Simulation summary

Cu3Si (tricopper silicide) (Pmmn, no. 59) by r2SCAN -> density of states within about 0.4 eV of the Fermi energy 0.254 states/eV per atom
Fe2Mn4Ni3Pt (P4mm, no. 99), (110) facet, 8.1 Å film by PBEsol (remark: doubtful: the cells may be in different spin or electronic states, so their differences needn't come from the stated change) -> surface formation energy 2.23 J/m2
FePt2V (P4/mmm, no. 123), neutral antisite vanadium on the Fe sublattice, 32-atom cell, from the pure elements by LDA (remark: doubtful) -> defect formation enthalpy ΔHf -0.33 eV
PtSe4Te (C2/m, no. 12), two-dimensional crystal, 2 layers by HSE06+D3(BJ) -> ionization energy 5.46 eV